DFT results

PET-MAD-S 1.6 (machine-learned potential) gives the (11$\bar{2}$0) surface of GaBNSb (P3m1, no. 156) (5.2 Å thick) a surface energy σ of 0.35 J/m^2.

DFT-PBE gives the (100) surface of Ni$_{2}$CuSn (Ama2, no. 40) (4.3 Å thick) a surface energy σ of 1.09 J/m^2.

DFT-r2SCAN gives the (001) surface of NbPS (Immm, no. 71) (6.0 Å thick) (remark: doubtful: it includes the strain energy of another functional's geometry) a surface energy σ of 1.50 J/m^2.

PET-OMat-S (machine-learned potential) gives the (110) surface of HfTiGe$_{2}$Si$_{2}$ (F222, no. 22) (10.9 Å thick) a surface energy σ of 1.73 J/m^2.

DFT-PBEsol gives the (100) surface of Sn$_{3}$Se$_{2}$Te (Immm, no. 71) (6.5 Å thick) (remark: doubtful: it includes the strain energy of another functional's geometry) a surface energy σ of 0.58 J/m^2.

LAK gives the (11$\bar{2}$0) surface of Al$_{3}$AsSb$_{2}$ (P3m1, no. 156) (10.6 Å thick) (remark: doubtful: it includes the strain energy of another functional's geometry) a surface energy σ of 0.66 J/m^2.

DFT-PBE gives the (001) surface of BiSb (P2/c, no. 13) (12.8 Å thick) (remark: doubtful: it includes the strain energy of another functional's geometry) a surface energy σ of 0.28 J/m^2.

DFT-PBEsol predicts that the (11$\bar{2}$0) surface of RhCo (P$\bar{6}$m2, no. 187) (5.3 Å thick) (remark: doubtful: it includes the strain energy of another functional's geometry) has a surface energy σ of 2.97 J/m^2.

DFT-PBE predicts that the (110) surface of AgPS$_{3}$ (C2/m, no. 12) (22.6 Å thick) has a surface energy σ of 0.05 J/m^2.

optB86b-vdW gives the (11$\bar{2}$0) surface of 2H-AlP (9.7 Å thick) (remark: doubtful: it includes the strain energy of another functional's geometry) a surface energy σ of 1.03 J/m^2.

DFT-r2SCAN gives the (100) surface of HfZrN$_{2}$ (Pmmn, no. 59) (9.4 Å thick) (remark: doubtful: it includes the strain energy of another functional's geometry) a surface energy σ of 2.67 J/m^2.

SevenNet-0 (machine-learned potential) predicts that the (110) surface of bcc Li (14.6 Å thick) has a surface energy σ of 0.27 J/m^2.

AM05 predicts that the (100) surface of rutile MoO$_{2}$ (P4$_{2}$/mnm, no. 136) (11.7 Å thick) (remark: doubtful: it includes the strain energy of another functional's geometry) has a surface energy σ of 1.18 J/m^2.

SevenNet-0 (machine-learned potential) predicts that the (11$\bar{2}$0) surface of PdFe (R$\bar{3}$m, no. 166) (9.5 Å thick) has a surface energy σ of 1.91 J/m^2.

DFT-PBE predicts that the (100) surface of LiMnAsO4 (I-4) (5.0 Å film) has a surface energy σ of 0.51 J/m^2.

DFT-r2SCAN gives the (001) surface of monoclinic Ag$_{2}$CO$_{3}$ (14.8 Å thick) a surface energy σ of 0.52 J/m^2.

DFT-PBEsol gives the (001) surface of SrSi2 (P4332) (6.5 Å film) a surface energy σ of 0.95 J/m^2.

revPBE gives the (10$\bar{1}$1) surface of 3R-CaSi$_{2}$ (16.1 Å thick) a surface energy σ of 0.88 J/m^2.

DFT (LDA) gives the (11-20) surface of Cd3S2Se (P-3m1) (7.7 Å film) (remark: doubtful: it includes the strain energy of another functional's geometry) a surface energy σ of 0.71 J/m^2.

PET-MAD-S 1.6 (machine-learned potential) predicts that the (0001) surface of D019 Ni$_{3}$Sn (8.5 Å thick) has a surface energy σ of 1.65 J/m^2.

DFT (LDA) gives the (010) surface of CdZnO$_{2}$ (Cm, no. 8) (5.1 Å thick) (remark: doubtful: it includes the strain energy of another functional's geometry) a surface energy σ of 1.21 J/m^2.

DFT (LDA) gives the (100) surface of Hf2Si (I4/mcm) (9.7 Å film) a surface energy σ of 2.94 J/m^2.

DFT-PBE gives the (111) surface of Rh (Fm-3m) (19.7 Å film) a surface energy σ of 2.04 J/m^2.

DFT (LDA) predicts that the (101) surface of L10 PdPt (P4/mmm, no. 123) (13.5 Å thick) (remark: doubtful: it includes the strain energy of another functional's geometry) has a surface energy σ of 2.14 J/m^2.

PBE+D3 predicts that the (10$\bar{1}$0) surface of wurtzite MgTe (P6$_{3}$mc, no. 186) (15.8 Å thick) (remark: doubtful: it includes the strain energy of another functional's geometry) has a surface energy σ of 0.42 J/m^2.

DFT-r2SCAN predicts that the (11$\bar{2}$0) surface of NaCuAs (P6$_{3}$/mmc, no. 194) (8.1 Å thick) (remark: doubtful: it includes the strain energy of another functional's geometry) has a surface energy σ of 0.87 J/m^2.

SCC-DFTB (tight binding) gives the (110) surface of Ag (8.8 Å thick) a surface energy σ of 1.22 J/m^2. Experimentally, Ag (Fm-3m) has a mean surface energy of 1.14 J/m².

SevenNet-l3i5 (machine-learned potential) gives the (0001) surface of SnO$_{2}$ (P3$_{2}$21, no. 154) (6.4 Å thick) a surface energy σ of 0.72 J/m^2.

DFT-r2SCAN predicts that the (100) surface of TiMoCo$_{2}$Si$_{2}$ (Pmn2$_{1}$, no. 31) (5.4 Å thick) (remark: doubtful: it includes the strain energy of another functional's geometry) has a surface energy σ of 3.10 J/m^2.

vdW-DF-cx predicts that the (010) surface of Sc$_{5}$InN$_{6}$ (Cmmm, no. 65) (20.5 Å thick) (remark: doubtful: it includes the strain energy of another functional's geometry) has a surface energy σ of 1.58 J/m^2.

DFT-PBE gives the (010) surface of In$_{3}$P$_{2}$Sb (Imm2, no. 44) (6.4 Å thick) (remark: doubtful: it includes the strain energy of another functional's geometry) a surface energy σ of 0.59 J/m^2.

rigid-ion Morse (force field) gives the (100) surface of SnGeO$_{4}$ (P$\bar{4}$2$_{1}$m, no. 113) (4.6 Å thick) a surface energy σ of 1.91 J/m^2.